{"compound": "YIr2Ga2", "space_group": "I4/mmm, tetragonal", "method": "r2SCAN meta-GGA", "shortest Ir–Ga distance [angstrom]": 2.45, "shortest Y–Ga distance [angstrom]": 3.23}